Calculated properties

r2SCAN gives Sr2PdPt3Sn4 in P-4m2, #115 a Fermi-level DOS projected onto Sr 4d orbitals (per eV per Sr atom) of 0.42, a Fermi-level DOS projected onto Pd 4d orbitals (per eV per Pd atom) of 0.25, a Fermi-level DOS projected onto Pt 5d orbitals (per eV per Pt atom) of 0.25, a Fermi-level DOS projected onto Sn 5s orbitals (per eV per Sn atom) of 0.043 and a Fermi-level DOS projected onto Sn 5p orbitals (per eV per Sn atom) of 0.46.
r2SCAN gives BaCa2IrO5 in Immm, #71 a Fermi-level DOS projected onto Ba 5d orbitals (per eV per Ba atom) of 0.035, a Fermi-level DOS projected onto Ca 3d orbitals (per eV per Ca atom) of 0.019, a Fermi-level DOS projected onto Ir 5d orbitals (per eV per Ir atom) of 1.08 and a Fermi-level DOS projected onto O 2p orbitals (per eV per O atom) of 0.13.
r2SCAN predicts that SrIn6Sn5 in Immm, #71 has a Fermi-level DOS projected onto Sr 4d orbitals (per eV per Sr atom) of 0.44, a Fermi-level DOS projected onto In 5s orbitals (per eV per In atom) of 0.11, a Fermi-level DOS projected onto In 5p orbitals (per eV per In atom) of 0.34, a Fermi-level DOS projected onto Sn 5s orbitals (per eV per Sn atom) of 0.097 and a Fermi-level DOS projected onto Sn 5p orbitals (per eV per Sn atom) of 0.46.
r2SCAN predicts that Ce6Mg23Ge in Fm-3m, #225 has a Fermi-level DOS projected onto Ce 5d orbitals (per eV per Ce atom) of 1.36, a Fermi-level DOS projected onto Ce 4f orbitals (per eV per Ce atom) of 0.38, a Fermi-level DOS projected onto Ge 4s orbitals (per eV per Ge atom) of 0.012 and a Fermi-level DOS projected onto Ge 4p orbitals (per eV per Ge atom) of 0.13.
r2SCAN predicts that Co2NiPt8 in C2/m, #12 has a Fermi-level DOS projected onto Co 3d orbitals (per eV per Co atom) of 1.09, a Fermi-level DOS projected onto Ni 3d orbitals (per eV per Ni atom) of 1.17 and a Fermi-level DOS projected onto Pt 5d orbitals (per eV per Pt atom) of 0.73.
r2SCAN predicts that CaPd2In in P63/mmc has a Fermi-level DOS projected onto Ca 3d orbitals (per eV per Ca atom) of 0.27, a Fermi-level DOS projected onto Pd 4d orbitals (per eV per Pd atom) of 0.17, a Fermi-level DOS projected onto In 5s orbitals (per eV per In atom) of 0.075 and a Fermi-level DOS projected onto In 5p orbitals (per eV per In atom) of 0.62.
r2SCAN gives Sc2AgSn3 in C2/c, #15 a Fermi-level DOS projected onto Sc 3d orbitals (per eV per Sc atom) of 0.78, a Fermi-level DOS projected onto Ag 4d orbitals (per eV per Ag atom) of 0.097, a Fermi-level DOS projected onto Sn 5s orbitals (per eV per Sn atom) of 0.052 and a Fermi-level DOS projected onto Sn 5p orbitals (per eV per Sn atom) of 0.37.
r2SCAN gives MgGa12Al6 in R-3 a Fermi-level DOS projected onto Ga 4s orbitals (per eV per Ga atom) of 0.12, a Fermi-level DOS projected onto Ga 4p orbitals (per eV per Ga atom) of 0.26 and a Fermi-level DOS projected onto Al 3p orbitals (per eV per Al atom) of 0.22.